Computed values

Crystal; Symmetry; Case; Theory; Remark; Result
RhSn; Pnma; -; r²SCAN; -; ΔH_f -0.49 eV/atom
Hf4C3Cl2; P-3m1; -; r²SCAN; -; ΔH_f -1.41 eV/atom
LaSnF (113); P4/nmm; -; r²SCAN; -; work function φ 2.70 eV
Sr2Al2TiGeO6(BO3)2; P-3; -; r²SCAN; -; "G 51.6 GPa; elastic modulus (E) 135 GPa"
AlSb; -; carriers: holes, per-atom: 0.1; r²SCAN; -; "superconducting T_c at 0.1 holes/atom (r2SCAN) 0.3 K; anisotropic T_c at a doping of 0.1 holes per atom (r2SCAN) 0.3 K; EPC constant λ at a p-type doping level of 0.1 holes/atom (r2SCAN) 0.36; r2SCAN logarithmically averaged phonon energy ħω_log at a doping of 0.1 holes per atom 14.3 meV"
BaGeAs2 (110); I-42d; -; r²SCAN; -; E_surf 0.43 J/m²
Mg2HgZnS4; I-42m; temperature: 300; Boltzmann equation in PET-MAD, on a structure that the potential relaxed and DFT didn't; -; "MLIP-BTE ⟨κ_lat⟩ at 300 K 4.12 W/(m K); largest eigenvalue of the κ_l tensor at 300 K (MLIP + BTE) 4.65 W/(m K); lattice thermal conductivity along the least conductive direction at 300 K (BTE, machine-learned potential) 3.05 W/(m K); ratio of maximum to minimum directional lattice thermal conductivity at 300 K from the Boltzmann transport equation with a machine learning interatomic potential 1.53; mean phonon thermal conductivity κ_ph at 300 K for isotopically pure material (Boltzmann transport, machine-learned force field) 4.21 W/(m K); MLIP-BTE average phonon linewidth normalized by frequency at 300 K 1.84 %"
MgGa2GeN4; Pc; -; r²SCAN; -; "G 101 GPa; elastic modulus (E) 256 GPa"
FeOsAs4; P2/m; -; r²SCAN; -; ΔH_f -0.20 eV/atom
Na2SeO3; P21/c; -; HSE06; -; "computed E_g (direct) 5.75 eV; computed SOC-corrected band gap 5.68 eV"
Y2Sc2Zr2BeB11; Pm; (001) surface; r²SCAN; -; E_surf 2.54 J/m²
ordered MgSe0.5S0.5; R-3m; -; r²SCAN; -; volume 19.0 Å³ per atom
Pb3Bi2Te6; C2/m; -; r2SCAN+rVV10; without LO-TO splitting; highest phonon wavenumber at q = 0 (without LO–TO splitting) 118 cm⁻¹
TiTa3Re4; Im-3m; -; r²SCAN; -; incompressibility 284 GPa
TlCdO2; P4/mmm; -; r²SCAN; -; volume 14.6 Å³ per atom
Ni2RhIr2; C2/m; -; r2SCAN+rVV10; -; total magnetic moment per atom 0.00 μ_B/atom